First-principles data

DFT-HSE06 predicts that a silicon dangling bond with three silicon neighbors after bromine addition, close to the interface of HfO₂ with Si(001) (0.6 Å into the Si from interface 1, the upper (001) face of Si against HfO2) (remark: one site in one model; the site was built around H, so may be tight; a lower structure may be missing; not checked against measurements) has a dissociation energy for release of a free Br atom, defect charge q = 0 in both initial and final states of 2.18 eV, an energy required to remove Br as a free atom with EF at the center of the Si bandgap of 2.18 eV and an energy gained on binding a free bromine atom when the Fermi level lies at the conduction band minimum of silicon of 1.90 eV.
DFT-HSE06 gives an As dangling bond (backed by one Al, one Ga and one In) with added Br near the interface of Al2O3 on As-terminated In0.5Ga0.5As(001) (0.8 Å into the In0.5Ga0.5As from interface 2, the lower As-terminated (001) face of In0.5Ga0.5As against Al2O3) (remark: one site in one model; the defect moves or rebonds away from this site; the site was built around H, so may be tight; a lower structure may be missing; the passivant doesn't stay bonded at the defect; not checked against measurements) a bromine binding energy referenced to the free atom (Fermi energy at the In₀.₅Ga₀.₅As valence-band maximum, positive if favourable) of 1.73 eV and a binding energy relative to an isolated Br atom with the Fermi level at midgap of In₀.₅Ga₀.₅As (positive = bound) of 2.25 eV.